compound, space group, system, functional, remark, result
zircon-type HfSiO4, -, "O-site F paired with O-site N, charge -1, spin 1/2, about Cs symmetry, nucleus: Hf with 1 N at 2.08 Å, 6 O at 2.11 to 2.32 Å and 1 F at 2.29 Å, 3.37 Å from the atom with the most spin", hybrid DFT (HSE06), this charge is never the stable one, net spin on the atom (in its Voronoi cell) 0.019 electrons; net s spin on the atom (in its PAW sphere) 0.001 electrons; net p spin on the atom (in its PAW sphere) 0.001 electrons; net d spin on the atom (in its PAW sphere) 0.020 electrons
"substitutional nitrogen (N_O) near the interface in an amorphous Al2O3-on-InGaZnO4 stack, both layers amorphous", -, "6.6 Å into the amorphous InGaZnO4 from interface 2, at a site bonded to 2 Ga + 1 In + 1 Zn", hybrid DFT (HSE06), one site in one model; a metastable level; includes a wider rearrangement of the stack; this method missed its lab check; includes rebonding, vertical level above valence band of amorphous InGaZnO4 (charge 0 to -1) 3.21 eV; relaxation energy after the vertical transition (charge 0 to -1) 2.20 eV; mass-weighted displacement ΔQ between the charge states (0/-1) 21.9 amu^½ Å
alpha-cristobalite SiO2 (101) surface carrying 4.9 × 10¹⁴ single silanols/cm², -, "band of the Si-O stretch of OH bonded to Si (2 modes per cell) at the reacting site before the step Hf-O-H* + SiH(NMe2)3 → Hf-O-SiH(NMe2)2* + HNMe2 (earlier: HfCl4 binds at O-H and loses Cl as HCl, then H2O replaces the grafted group's Cl with OH, releasing HCl (three times)), 1.6 nm² cell", DFT (PBEsol), -, mean length of the stretching bonds 1.623 Å
monoclinic ZrO2, "P21/c, #14", "Zr-site La, net spin 1 μB at charge 0 and 0 μB at charge -1", DFT (r2SCAN), the same atoms are lower as another defect, mass-weighted displacement ΔQ between the charge states (0/-1) 2.54 amu^½ Å; largest displacement of an atom between the charge states (0/-1) 0.21 Å
bixbyite La2O3, -, "La-site Al, on the 24d site with 6 O neighbours at a mean 2.45 Å", hybrid DFT (HSE06), r2SCAN misplaces the host's 4f levels; a charge may not be stable; the host's gap may be too narrow, transition level above valence band (-1/-2) 4.77 eV; transition level below conduction band (-1/-2) 0.17 eV
amorphous WO3, -, "one H2 molecule, at one cell's lowest site, centred 2.9 Å from the nearest atom of the undisturbed glass, closest contact H to O 2.67 Å", r2SCAN on r2SCAN+rVV10 geometries, "not checked against measurements; a learned potential made the glass; its cells are open ones, with large voids; a structure isn't fully relaxed", "solution energy (from the free gas, negative if bound) -0.04 eV"
"(-111)-oriented monoclinic HfO2 with a hydroxylated surface holding 2.3 terminal OH, 2.3 bridged OH and 2.3 H2O per square nanometre", -, "surface Hf atom (bonded to 7 O; 2.0 Å below the adsorbate-free surface's top heavy atom) beside intact adsorbed Hf(NEtMe)4, coverage 0.76 per nm²", r2SCAN ΔSCF on r2SCAN+rVV10 geometries, "its lab check passed, but had no case like this; at best metastable, as a reacted form is lower; a bond of the surface opens; less sure for a transition metal in a compound", core-level Hf 4f7/2 binding-energy shift (relative to the substrate's own line) 0.23 eV; initial-state part of the Hf 4f7/2 shift (relative to the substrate's own line) 0.13 eV; final-state (screening) part of the Hf 4f7/2 shift (relative to the substrate's own line) 0.10 eV
wurtzite GaN, -, "Ga-site Ca paired with Ga-site Mn, net spin 4 μB at charge -1 and 5 μB at charge -2", DD-r2SCAN, the pair isn't bound at some charges, transition level above valence band (-1/-2) 2.59 eV; transition level below conduction band (-1/-2) 1.10 eV
amorphous gallium-zinc oxide (1:2 Ga:Zn), -, "O atom (bonded to 1 Ga and 2 Zn; 2.71 Å from the defect) at an O vacancy holding one H (charge +1; as H on metal; the missing O was bonded to 1 Ga and 3 Zn; nearest metals Ga at 1.7 Å, Zn at 2.2 Å, Zn at 2.3 Å, Zn at 2.6 Å and Zn at 3.4 Å)", HSE06 on r2SCAN geometries, such values missed their lab check; a learned potential made the glass, quadrupole coupling C_Q of ¹⁷O 4.34 MHz
Mo2C, "Pbcn, #60", "V dissolved, rich limits set by the pure elements or spontaneous vacancies, ignoring other compounds", RPBE on r2SCAN geometries, not checked against measurements, "equilibrium activation energy of diffusion as an interstitial, from its most stable site (Mo-rich) 5.62 eV; equilibrium activation energy of diffusion as an interstitial, from its most stable site (C-rich) 5.89 eV"
wurtzite AlN, "P63mc, #186", "Al-site Y, net spin 1 μB at charge +1 and 0 μB at charge 0", DFT (r2SCAN), one charge would lose its carrier to a band; such values missed their lab check, "effective phonon energy (charge +1, along the +1/0 configuration coordinate) 27 meV; relaxation energy (charge 0, from the geometry of charge +1) 0.55 eV; Huang Rhys factor (charge 0, from the geometry of charge +1) 12; effective phonon energy (charge 0, along the +1/0 configuration coordinate) 35 meV; emission width at 0 K (electron capture at charge +1) 0.46 eV"
"(Y, Mo) co-doped anatase TiO2 (2 Y_Ti + 1 Mo_Ti in 16 f.u.)", -, "lowest arrangement found, stress-free, space group P1, the ideal anatase cell's axes a ≤ b", DFT (LDA), the same calculation in PBEsol on the r2SCAN+rVV10 structure missed its lab check, optical permittivity along a 6.33; optical permittivity along b 6.27; optical permittivity along c 5.78
H adatom on Ir(211) with a preadsorbed methylcyclopentadienyl coverage of 2.2 nm⁻², -, 1.82 nm² cell, rev-vdW-DF2, this method missed its lab check on clean surfaces; the clean surface's cell may differ in width, change in adsorption energy from the clean surface (positive if weaker) 0.20 eV
reduced-density amorphous InGaZnO4 (ρ = 4.75 g cm⁻³), -, "In atom (neighbours O at 2.06, 2.09, 2.18, 2.20 and 2.23 Å; nearest metal Zn at 2.95 Å; 6.76 Å from the defect) at an O vacancy with one H 3.1 Å away (charge 0; as H on metal; the missing O was bonded to 1 In, 1 Ga and 1 Zn; the metals nearest to the vacant site are In at 1.7 Å, Zn at 2.2 Å, Zn at 3.2 Å, In at 3.4 Å and Ga at 3.4 Å)", LAK on r2SCAN geometries, a learned potential made the glass; this form is never the stable one in HSE06, net s spin on the atom (in its PAW sphere) 0.001 electrons; net p spin on the atom (in its PAW sphere) 0.000 electrons; net d spin on the atom (in its PAW sphere) 0.000 electrons
gas-phase dissociative ionization e⁻ + HfCp(NMe2)3 → HfCp(NMe2)2 + NMe2⁺ (rearranged) + 2 e⁻, -, -, r2SCAN-D4//ωB97X-D3(BJ), not checked against measurements, thermochemical threshold energy at 0 K 9.64 eV
a-In–Ga–Zn–O with cation ratio In:Ga:Zn = 5:1:6, -, "Ga atom (neighbours O at 1.85, 1.86 and 1.91 Å; H at 1.55 Å; nearest metal Zn at 2.96 Å; 1.55 Å from the defect) at an O vacancy holding two H (charge 0; as one H on metal and a hydroxyl; the missing O was bonded to 2 In and 1 Ga; nearest metals Ga at 1.9 Å, In at 2.3 Å, In at 2.5 Å, Zn at 3.2 Å and Zn at 3.8 Å)", LAK on r2SCAN geometries, such values missed their lab check; a learned potential made the glass; it may ionize in a larger cell, quadrupole coupling C_Q of ⁷¹Ga -26.0 MHz; field-gradient asymmetry η 0.35